When a Pca2_1 Hf$_{0.5}$Zr$_{0.5}$O$_{2}$ (111) slab in vacuum (6 cation layers) (polar axis c, Hf and Zr in alternate planes, with 1 × (OH⁻ added on the positive face and H⁺ added on the negative face), doped with 1 La for Hf and 1 interstitial H per 45 Å² cell, dopants in the outermost cation layer at the polarization's positive face) is calculated with r²SCAN on r²SCAN+rVV10 geometries (remark: the same calculation in r2SCAN+rVV10 missed its lab check), the relative energy of La at this site vs. the film center (negative if more stable here) is -2.587 eV per La.